First-principles data

| Compound | Symmetry | Functional | Incompressibility [GPa] |
|---|---|---|---|
| Co3Pt2Pd | #123 | EAM (force field) | 218 |
| Al2NP | #156 | r2SCAN | 122 |
| NbCrC | #156 | PBEsol | 239 |
| L12 MnNi3 | #221 | PBEsol | 202 |